DFT results

Formula, Symmetry, System, Theory, Remark, Result
UIr2Ge2, P4/nmm, -, HISS, not the ground state, calculated E_gap 0.00 eV
SnTaSe2, P-6m2, -, MACE-MPA-0 (machine-learned potential), -, shear modulus (VRH average) 22.11 GPa; Hill-averaged Young's modulus 59.01 GPa; stiffness matrix element C11 116.3 GPa; stiffness matrix element C12 39.56 GPa; stiffness matrix element C13 25.39 GPa; stiffness matrix element C33 122.2 GPa
D022 vanadium trialuminide, -, "Be(Al) (site 2 of 2), 1 of 27 replaced", HSE06, -, energy of substitution 0.71 eV
NaSiGe5, Cmc2_1, -, PBEsol, "doubtful: the k-mesh, or the interpolation on it, may be too coarse", bulk modulus 46 GPa